DFT results

formula & method & remark & TS enthalpy at 298 K relative to separated reactants (singlet pathway, step 2 of 2) [kJ/mol] \\
\hline
ligand redistribution RuH2Cl2(g) + SiH4(g) → RuH3Cl(g) + SiH3Cl(g) & r²SCAN-D4//ωB97X-D3(BJ) & not checked against measurements; DFT didn't confirm the whole path & 14.0 \\